{"formula": "ScCo2ZnGe2", "sg": "P-3m1, trigonal", "case": "(11-20) slab, 5.9-Å-thick slab", "xc": "DFT-HSE06", "remark": "doubtful: it includes the strain energy of another functional's geometry", "E_surf [J m⁻²]": 1.71}
{"formula": "HfMo2Ga2", "sg": "P4/mbm, tetragonal", "case": "(101) slab, 10.6-Å-thick slab", "xc": "DFT-PBEsol", "E_surf [J m⁻²]": 2.50}
{"formula": "LaAuZn2", "sg": "Cmcm, orthorhombic", "case": "(001) slab, 13.5-Å-thick slab", "xc": "MACE-MPA-0 (machine-learned potential)", "E_surf [J m⁻²]": 0.93}
{"formula": "Mg2Sc2Ag3", "sg": "R-3m, rhombohedral", "case": "(10-11) slab, 8.1-Å-thick slab", "xc": "DFT-r2SCAN", "E_surf [J m⁻²]": 1.14}
{"formula": "TaNb2Mo3", "sg": "P4/mmm", "case": "(110) surface, 9.0 Å film", "xc": "DFT-r2SCAN", "E_surf [J m⁻²]": 2.79}
{"formula": "Pu2Pd2In", "sg": "P4/mbm", "case": "(100) surface, 3.7 Å film", "xc": "PBEsol+SOC", "remark": "not the ground state", "E_surf [J m⁻²]": 1.40}
{"formula": "MnFe2PtNi2", "sg": "P4mm", "case": "(110) surface, 3.7 Å film", "xc": "HISS", "remark": "not the ground state; doubtful: it includes the strain energy of another functional's geometry", "E_surf [J m⁻²]": 1.59}
{"formula": "L21 TiCo2Al", "case": "(110) slab, 6.1-Å-thick slab", "xc": "EAM (force field)", "E_surf [J m⁻²]": 1.51}